Computed values

TASK gives V_Si near the SiO₂/4H-SiC(11-20) interface (on the 4H-SiC side, 2.3 Å from interface 1, site with 4 C nearest neighbors) (remark: one site in one model; the defect moves or rebonds away from this site; a broken-symmetry spin state; the same calculation in HSE06 missed its lab check) a 0/-1 trap level above the valence band edge of 4H-SiC of 2.21 eV.